DFT results

Task: estimate the HSE06 hybrid DFT result for an aluminum-on-scandium substitution in cubic scandium oxide in Ia-3 (on Sc bonded to 6 O at 2.12 Å on average, magnetization 1 μB per cell at charge +1 and 0 μB per cell at charge 0, not the lowest-energy form at charge 0) (remark: from an extrapolated curve; such values missed their lab check).
Answer: energy released on relaxing charge state +1 from the equilibrium geometry of charge state 0 to its own 1.20 eV and Huang–Rhys factor in charge state +1, starting from the geometry of charge state 0 27

Q: What does DD-r2SCAN give for a silicon-on-hafnium substitution in orthorhombic hafnium oxide in Pca21 (M_tot = 1 μ_B at q = -1, M_tot = 0 μ_B at q = -2) (remark: such values missed their lab check)?
A: The energy released on relaxing charge state -1 from the equilibrium geometry of charge state -2 to its own is 1.44 eV, the Huang–Rhys factor in charge state -1, starting from the geometry of charge state -2 is 33, the effective vibrational quantum ħΩ at charge -1 along the generalized coordinate Q between charge states -1 and -2 is 40 meV, the energy released on relaxing charge state -2 from the equilibrium geometry of charge state -1 to its own is 1.17 eV, the Huang–Rhys factor in charge state -2, starting from the geometry of charge state -1 is 28 and the effective vibrational quantum ħΩ at charge -2 along the generalized coordinate Q between charge states -1 and -2 is 36 meV.

Task: estimate the HISS result for a niobium-on-magnesium substitution in rock-salt magnesium oxide (M_tot = 2 μ_B at q = +1, M_tot = 3 μ_B at q = 0) (remark: such values missed their lab check).
Answer: energy released on relaxing charge state +1 from the equilibrium geometry of charge state 0 to its own 1.29 eV, Huang–Rhys factor in charge state +1, starting from the geometry of charge state 0 16, effective vibrational quantum ħΩ at charge +1 along the generalized coordinate Q between charge states +1 and 0 81 meV, energy released on relaxing charge state 0 from the equilibrium geometry of charge state +1 to its own 1.32 eV, Huang–Rhys factor in charge state 0, starting from the geometry of charge state +1 16 and effective vibrational quantum ħΩ at charge 0 along the generalized coordinate Q between charge states +1 and 0 79 meV

Task: estimate the DD-r2SCAN result for nitrogen in an interstitial position in zinc-blende gallium arsenide (net magnetization 0 μB (q = +1), 1 μB (q = 0), metastable geometry for q = +1) (remark: one charge would lose its carrier to a band; such values missed their lab check).
Answer: energy released on relaxing charge state +1 from the equilibrium geometry of charge state 0 to its own 0.07 eV, Huang–Rhys factor in charge state +1, starting from the geometry of charge state 0 3.4, effective vibrational quantum ħΩ at charge +1 along the generalized coordinate Q between charge states +1 and 0 20 meV, energy released on relaxing charge state 0 from the equilibrium geometry of charge state +1 to its own 0.09 eV, Huang–Rhys factor in charge state 0, starting from the geometry of charge state +1 3.7 and effective vibrational quantum ħΩ at charge 0 along the generalized coordinate Q between charge states +1 and 0 22 meV